DFT results

1. 4H-silicon carbide, Rh_Si, 4H polytype, charge -2, spin 3/2, on the hexagonal site of Si, about C3v symmetry, nucleus: C with 4 Si at 1.86 to 1.91 Å, 4.77 Å from the atom with the most spin, mean of 9 alike: DD-PBE0 on HSE06 geometries isotropic ¹³C hyperfine coupling a 6.23 MHz, axial ¹³C hyperfine coupling b (A∥ = a + 2b) 0.75 MHz, net spin on the atom (in its Voronoi cell) 0.020 electrons
2. cubic carbon (space group No. 227), Tc_C, charge +1, spin 1, about Td symmetry, nucleus: C with 3 C at 1.51 Å and 1 Tc at 1.84 Å, 1.84 Å from the atom with the most spin, mean of 4 alike: PBEsol on HSE06 geometries isotropic ¹³C hyperfine coupling a -10.1 MHz, axial ¹³C hyperfine coupling b (A∥ = a + 2b) 0.07 MHz, net spin on the atom (in its Voronoi cell) 0.031 electrons